Calculated properties

formula; space group; functional; result
tetragonal MgTi2O4; I41/a, no. 88; r2SCAN+U; "principal EFG component Vzz at the Mg site 0.25 ×10²¹ V/m²; quadrupole asymmetry parameter for magnesium 0.11; magnitude of CQ(Mg) 1.19 MHz; maximum magnesium nuclear quadrupole resonance (NQR) frequency 0.357 MHz; principal EFG component Vzz at the Ti site 3.79 ×10²¹ V/m²; quadrupole asymmetry parameter for titanium 0.08"
rhombohedral Ca2CdOsO6; R3, no. 146; r2SCAN; "principal EFG component Vzz at the Cd site 4.28 ×10²¹ V/m²; quadrupole asymmetry parameter for cadmium 0.00"
trigonal NaInHfCl6; P-31c, no. 163; r2SCAN+rVV10; "principal EFG component Vzz at the Na site 0.21 ×10²¹ V/m²; quadrupole asymmetry parameter for sodium 0.00; magnitude of CQ(Na) 0.524 MHz; maximum sodium nuclear quadrupole resonance (NQR) frequency 0.262 MHz; principal EFG component Vzz at the In site 0.111 ×10²¹ V/m²; quadrupole asymmetry parameter for indium 0.00"
rhombohedral AuOCl; R-3, no. 148; r2SCAN; "principal EFG component Vzz at the O site -11.8 ×10²¹ V/m²; quadrupole asymmetry parameter for oxygen 0.31; magnitude of CQ(O) 7.31 MHz; maximum oxygen nuclear quadrupole resonance (NQR) frequency 2.15 MHz; principal EFG component Vzz at the Cl site 30.7 ×10²¹ V/m²; quadrupole asymmetry parameter for chlorine 0.06"
K4BaP2S8; Ibam; r2SCAN+rVV10; "principal EFG component Vzz at the Ba site 1.59 ×10²¹ V/m²; quadrupole asymmetry parameter for barium 0.34; magnitude of CQ(Ba) 9.06 MHz; maximum barium nuclear quadrupole resonance (NQR) frequency 4.61 MHz; principal EFG component Vzz at the P site 1.35 ×10²¹ V/m²; quadrupole asymmetry parameter for phosphorus 0.76"
tetragonal RbKTl2I8; I-4, no. 82; r2SCAN+rVV10; "principal EFG component Vzz at the Rb site 0.45 ×10²¹ V/m²; quadrupole asymmetry parameter for rubidium 0.00; magnitude of CQ(Rb) 1.45 MHz; maximum rubidium nuclear quadrupole resonance (NQR) frequency 0.727 MHz; principal EFG component Vzz at the K site 0.28 ×10²¹ V/m²; quadrupole asymmetry parameter for potassium 0.00"
Fe4Pd5Pt4; I4/m; r2SCAN; "principal EFG component Vzz at the Fe site -1.87 ×10²¹ V/m²; quadrupole asymmetry parameter for iron 0.74"
tetragonal Ti3TaIn2; P4/mmm, no. 123; r2SCAN; "principal EFG component Vzz at the Ta site 26.9 ×10²¹ V/m²; quadrupole asymmetry parameter for tantalum 0.00; magnitude of CQ(Ta) 2062 MHz; maximum tantalum nuclear quadrupole resonance (NQR) frequency 442 MHz; principal EFG component Vzz at the In site -6.98 ×10²¹ V/m²; quadrupole asymmetry parameter for indium 0.00"